Computed values

0.25 ML O(hcp)/Ru(0001)-(2×2), surface Ru atom (bonded to O and 9 Ru, and to S of the adsorbate; 1.1 Å below the adsorbate-free surface's top heavy atom; one of 3 alike) beside reacted COS (split into CO (on Ru) and S (on Ru)), coverage 0.99 per nm²
functional: r2SCAN ΔSCF on r2SCAN+rVV10 geometries
remark: its lab check passed, but had no case like this; other products may be lower
binding energy of the Ru 3d5/2 photoemission line (zero at the Fermi level, calibrated using one measured line): 280.21 eV
ruthenium 3d5/2 core-electron binding energy shift (ΔCEBE) from the same level in the substrate: 0.21 eV
Ru 3d5/2 initial-state shift vs. the substrate line: 0.22 eV
relaxation contribution to the Ru 3d5/2 chemical shift with respect to the substrate peak: -0.01 eV

bare RuAl(110), surface Ru atom (bonded to H, 6 Al and 4 Ru, and to C and Al of the adsorbate; 0.2 Å above the adsorbate-free surface's top heavy atom) beside intact adsorbed AlEt3, coverage 1.00 per nm²
functional: r2SCAN ΔSCF on r2SCAN+rVV10 geometries
remark: its lab check passed, but had no case like this; its calibration, in a metal, may not carry over
binding energy of the Ru 3d5/2 photoemission line (zero at the Fermi level, calibrated using one measured line): 278.84 eV